Computed values

(11-20)-oriented NaLiZnTe<sub>2</sub> surface in No. 156, t<sub>film</sub> = 13.3 Å by r2SCAN+SOC -> electron affinity 3.02 eV
(11-20)-oriented LiAuC<sub>2</sub> surface in No. 187, t<sub>film</sub> = 16.9 Å by hybrid DFT (HSE06) -> electron affinity 4.65 eV
ZrS2I2, Se substituting for I in a sheet, 1 in 12 by DFT (PBEsol) -> electron affinity 5.50 eV
Ga2PSb in I-42d, (110) surface, 12.3 Å film by DFT (PBEsol) -> electron affinity 4.14 eV
(0 1 0)-oriented Cd<sub>2</sub>HgSSe<sub>2</sub> surface in No. 36, t<sub>film</sub> = 11.0 Å by DFT (PBEsol) -> electron affinity 4.71 eV
GaAlSe<sub>3</sub>, neutral Al<sub>Ga</sub> center in a sheet, 30-atom supercell by DFT (PBEsol) (remark: doubtful) -> electron affinity 4.47 eV
(11-20)-oriented LiBaP surface in No. 187, t<sub>film</sub> = 17.5 Å by DFT-LDA -> electron affinity 2.41 eV
(1 1 0)-oriented WAlO<sub>4</sub> surface in No. 12, t<sub>film</sub> = 9.7 Å by HSE03 -> electron affinity 3.99 eV
NaCrSe2 in R3m, (11-20) surface, 9.3 Å film by r2SCAN+rVV10 -> electron affinity 4.28 eV
In3Al2PSb4 in Cm, (010) surface, 8.8 Å film by MS-PBEl -> electron affinity 3.78 eV
Ag2CdSiS3Se in Cm, (010) surface, 7.8 Å film by DFT (PBEsol) -> electron affinity 4.40 eV
ZrSnPtS<sub>6</sub> in No. 8, 2D form, 2 monolayers by hybrid DFT (HSE06) -> electron affinity 4.91 eV
HfTiSnS6 in Cm, two-dimensional crystal, 2 layers by HISS (remark: doubtful) -> electron affinity 5.58 eV
Li<sub>2</sub>WO<sub>4</sub>(IV), (0 0 1) facet, t<sub>film</sub> = 12.5 Å by DFT (PBEsol) -> electron affinity 3.36 eV
(0 1 0)-oriented Rb<sub>2</sub>ZrCl<sub>4</sub>Br<sub>2</sub> surface in No. 12, t<sub>film</sub> = 3.6 Å by hybrid DFT (HSE06) -> electron affinity 3.02 eV
(0 0 1)-oriented CdSnGe<sub>2</sub>O<sub>6</sub> surface in No. 15, t<sub>film</sub> = 10.5 Å by DFT (PBEsol) -> electron affinity 4.04 eV
(1 0 0)-oriented tetragonal perovskite CsSrCl<sub>3</sub> surface, t<sub>film</sub> = 11.6 Å by hybrid DFT (HSE06) -> electron affinity 1.80 eV
GeP, Si substituting for P in a sheet, 1 in 18 by HSEsol (remark: doubtful) -> electron affinity 4.91 eV
(1 1 0)-oriented Cd<sub>2</sub>ZnSe<sub>3</sub> surface in No. 36, t<sub>film</sub> = 4.1 Å by DFT (r2SCAN) -> electron affinity 3.48 eV
CaPtH4 in Immm, (001) surface, 10.2 Å film by DFT (PBEsol) -> electron affinity 4.61 eV
(0 0 1)-oriented tetragonal YNbO<sub>4</sub> surface, t<sub>film</sub> = 13.6 Å by hybrid DFT (HSE06) -> electron affinity 2.93 eV
(1 1 0)-oriented Cs<sub>5</sub>AgBr<sub>4</sub> surface in No. 139, t<sub>film</sub> = 14.5 Å by DFT (r2SCAN) -> electron affinity 1.53 eV
(11-20)-oriented MgCdZn<sub>2</sub>Te<sub>4</sub> surface in No. 156, t<sub>film</sub> = 8.8 Å by DFT (PBEsol) -> electron affinity 3.48 eV
(1 0 0)-oriented MgZn<sub>2</sub>Se<sub>2</sub>Te surface in No. 44, t<sub>film</sub> = 4.1 Å by DFT-LDA -> electron affinity 3.29 eV
EuH2 in Pnma, (001) surface, 10.4 Å film by hybrid DFT (HSE06) -> electron affinity 1.27 eV
HfSSe in P21/m, sheet, 1 layer by DFT-LDA -> electron affinity 5.34 eV
(1 1 0)-oriented thortveitite-type Co<sub>2</sub>P<sub>2</sub>O<sub>7</sub> surface, t<sub>film</sub> = 5.0 Å by HSE12 -> electron affinity 2.98 eV
(0 0 1)-oriented BaBiBO<sub>4</sub> surface in No. 12, t<sub>film</sub> = 12.8 Å by r2SCAN+D3(BJ)-ATM -> electron affinity 1.64 eV
(1 0 0)-oriented MgH<sub>2</sub>OCl<sub>2</sub> surface in No. 62, t<sub>film</sub> = 13.2 Å by N12-SX -> electron affinity 1.85 eV
(11-20)-oriented Mn<sub>2</sub>SnF<sub>6</sub> surface in No. 162, t<sub>film</sub> = 5.5 Å by hybrid DFT (HSE06) -> electron affinity 2.13 eV
BaSrZn2Sn2 in P-3m1, (11-20) surface, 9.2 Å film by r2SCAN+SOC (remark: doubtful: the cells may differ in a second way, such as a distortion that only some of them made, so their differences needn't come from the stated change) -> electron affinity 3.12 eV
(1 0 0)-oriented Zn<sub>5</sub>S<sub>2</sub>SeTe<sub>2</sub> surface in No. 119, t<sub>film</sub> = 4.0 Å by DFT (PBEsol) -> electron affinity 3.39 eV